Y6WO12 (R-3) (+2.4% uniaxial strain along [0001]) was studied in r2SCAN, where its lowest zone-centre optic mode frequency (negative when imaginary) equals 113.0 cm-1.
Cs₂Na₂OAt₂ (I4/mmm, tetragonal) was studied in r2SCAN, where its lowest zone-centre optic mode frequency (negative when imaginary) equals -87.35 cm-1, its orientationally averaged electronic relative permittivity εr,∞ equals 3.373 and its long-wavelength refractive index n∞ averaged over polarisation directions equals 1.837.
Na₂Mg₂PSb (P4mm, tetragonal) was studied in PBEsol, where its lowest zone-centre optic mode frequency (negative when imaginary) equals 74.05 cm-1.
Within HSE12, ZnGaAlSeTe₃ (P1, triclinic) (in the ZnInAlSeTe₃ lattice) is found to have a lowest zone-centre optic mode frequency (negative when imaginary) of 64.73 cm-1.
InGa₄Sb₅ (R3m, rhombohedral) ((0001) biaxial strain, ε = +1.2%) was studied in r2SCAN, where its lowest zone-centre optic mode frequency (negative when imaginary) equals 30.81 cm-1.
WVSiGe₃ (Amm2, orthorhombic) was studied in PBEsol, where its lowest zone-centre optic mode frequency (negative when imaginary) equals 134.4 cm-1, its electron-phonon coupling parameter equals 0.199 and its mean free path le of conduction electrons at room temperature equals 10.78 nm.
Cd4GeS5 (I4/mmm) (on the lattice of Cd4SnS5) was studied in r2SCAN, where its lowest zone-centre optic mode frequency (negative when imaginary) equals -170.5 cm-1.
Within PBEsol, MgZn2S3 (Pmn21) is found to have a lowest zone-centre optic mode frequency (negative when imaginary) of 54.92 cm-1, a mean phonon thermal conductivity κph at a temperature of 300 K of 14.10 W m-1 K-1 and an isotopically pure lattice thermal conductivity κ_pure at room temperature, averaged over x, y and z of 14.70 W m-1 K-1.
C₃Si₇ (I4̄m2, tetragonal) was studied in GFN1-xTB (tight binding), where its lowest zone-centre optic mode frequency (negative when imaginary) equals -858.8 cm-1.
MgCu₂Al₃ (P4/mmm, tetragonal) was studied in PBEsol, where its lowest zone-centre optic mode frequency (negative when imaginary) equals 84.79 cm-1, its phonon-limited in-plane resistivity ρab at room temperature equals 6.111 μΩ·cm, its phonon-limited electrical resistivity ρc at room temperature equals 8.798 μΩ·cm, its electron-phonon coupling parameter equals 0.331 and its mean free path le of conduction electrons at room temperature equals 14.53 nm.
Ge₃C (R3̄m, rhombohedral) was studied in GFN1-xTB (tight binding), where its lowest zone-centre optic mode frequency (negative when imaginary) equals 41.68 cm-1.
Within r2SCAN, AgCuZnSiSe₄ (I4̄, tetragonal) is found to have a lowest zone-centre optic mode frequency (negative when imaginary) of 42.75 cm-1.
Within PBEsol, In3Al2Sb5 (I-4m2) is found to have a lowest zone-centre optic mode frequency (negative when imaginary) of 33.84 cm-1, a mean phonon thermal conductivity κph at a temperature of 300 K of 8.760 W m-1 K-1, a κph(300 K) perpendicular to the c axis of 10.10 W m-1 K-1 and an isotopically pure lattice thermal conductivity κ_pure at room temperature, averaged over x, y and z of 8.812 W m-1 K-1.
Within HSE06, HZnOF (Pnma, orthorhombic) (under +3% shear between [100] and [010]) is found to have a lowest zone-centre optic mode frequency (negative when imaginary) of 66.09 cm-1.
CoCrN₂ (P6₃mc, hexagonal) (in the CoMoN₂ lattice) was studied in PET-OMat-S (machine-learned potential), where its lowest zone-centre optic mode frequency (negative when imaginary) equals 69.75 cm-1.
Within SevenNet-l3i5 (machine-learned potential), Hf₄PdHg (P4/mmm, tetragonal) is found to have a lowest zone-centre optic mode frequency (negative when imaginary) of 48.02 cm-1.